| crystal | space group | method | remark | mixing energy relative to Ta3B4 and Nb3B4 in the Immm structure [meV per atom] |
|---|---|---|---|---|
| ordered Ta1.5Nb1.5B4 | P-1, triclinic | r2SCAN+rVV10 | doubtful: it includes the strain energy of another functional's geometry | -2.331 |